Computed values

* Cs3RuCl7 [P4/mbm]: r²SCAN+rVV10 average Bader volume of Cs 37.9 Å³, average Bader volume of Ru 12.3 Å³, average Bader volume of Cl 31.3 Å³